{"formula": "unimolecular decomposition of GeF2I2(g) to GeF2I(g) and I(g)", "xc": "r²SCAN-D4//ωB97X-D3(BJ)", "remark": "not checked against measurements", "BDE at 0 K [eV]": 2.47}
{"formula": "unimolecular decomposition of V(O)H2(g) to V(O)H(g) and H(g)", "xc": "PBE0-D3(BJ)//ωB97X-D3(BJ)", "remark": "not checked against measurements", "BDE at 0 K [eV]": 2.28}